Calculated properties

According to DFT-HSE06, calcite-type iron borate has a computed least direct gap of 3.72 eV.
At the DFT-HSE06 level, Lu(SeO3)F [P-1] shows a computed least direct gap of 5.75 eV.